First-principles data

Crystal  Symmetry  Functional  Result
CsHF3  P2_1/c  r2SCAN shifted to the HSE06 gap  refractive index n for 589 nm light polarised at 55° to the c axis 1.37; principal refractive index at 589 nm (34° from a) 1.55; refractive index for 589 nm light polarised parallel to the b-axis 1.71
NaPbVO4  P2_1/m  r2SCAN+rVV10 shifted to the HSE06 gap  principal refractive index at 589 nm (9° from a) 2.06; refractive index for 589 nm light polarised parallel to the b-axis 2.06; 589 nm index of refraction with vibration direction nearly normal to (001) 2.16
Li2MnBr6  R-3  r2SCAN+U+rVV10 shifted to the HSE06 gap  real part of the refractive index at 589 nm with the electric field perpendicular to c 1.91; index of refraction for c-polarized light (589 nm) 2.06
Rb2CrCl3F  Immm  r2SCAN+U+rVV10 shifted to the HSE06 gap  real part of the refractive index for E ∥ a at 589 nm 1.60; refractive index for 589 nm light polarised parallel to the b-axis 1.78; index of refraction for c-polarized light (589 nm) 1.67